DFT (PBEsol) run on VScO3 (R-3), (11-20) surface, 10.3 Å film finished: electron work function = 3.70 eV
DFT (PBEsol) run on InAuTe2 (P21), (1 0 0) surface, 20.5 Å film finished: ionization potential (IP) = 5.13 eV